PF2 adsorbed on Si-terminated NiSi2(111) by RPBE//rev-vdW-DF2 (remark: the same calculation in rev-vdW-DF2 missed its lab check) → formation energy referenced to gas-phase HF, PH₃ and H₂ -0.48 eV
C_i near the SiO₂/4H-SiC interface, polar (0001) and (000-1) faces, 0.9 Å into the amorphous SiO2 from interface 2, the C face, (000-1), of 4H-SiC against SiO2, bonded to 2 O + 1 Si at charge +1, bonded to 2 O + 2 Si at charge -2, Fermi level at the VBM of 4H-SiC, against graphite by HISS (remark: one site in one model; includes a wider rearrangement of the stack; not checked against measurements) → formation energy of the defect with charge q = 0 2.29 eV